| Formula | Space group | expt. | Theory | Remark | Formation energy [eV/atom] |
|---|---|---|---|---|---|
| tetragonal CaHf2O6Pb | P4/mmm | - | DFT (PBE) | doubtful: it includes the strain energy of another functional's geometry | -2.83 |
| cubic perovskite SZO | - | SrZrO3 (Pnma): formation enthalpy -1767.3 kJ/mol (298 K) | DFT-LDA | doubtful: it includes the strain energy of another functional's geometry | -3.61 |